Computed values

- SrGeB2Se6 (space group P1): HSEsol E_form -0.7 eV atom⁻¹
- Er3Re2Si3 (space group P63/mcm): r2SCAN E_form -0.5 eV atom⁻¹
- FeTiSiO5 (space group C2/c): r2SCAN+U E_form -2.8 eV atom⁻¹
- Cs2Se5 (space group P212121), non-spin-polarized: r2SCAN+rVV10 E_form -0.7 eV atom⁻¹